Within B3LYP, scheelite-type SrWO4 is found to have a calculated band gap of 6.4 eV.
Within DD-r²SCANH with spin-orbit coupling, monoclinic KSb (P21/c) (geometry from r2SCAN plus rVV10 nonlocal correlation) is found to have a calculated band gap of 1.5 eV. When KSb (P21/c) is measured, the band gap is 0.9 eV.